MoCoRh5Al (Pmmm) by PET-OMat-S (machine-learned potential) (remark: without LO-TO splitting) -> highest zone-center phonon 273 cm⁻¹
MgZrZn (P4/nmm), (001) plane strained biaxially by +1.2% by HSE12s (remark: without LO-TO splitting) -> highest zone-center phonon 232 cm⁻¹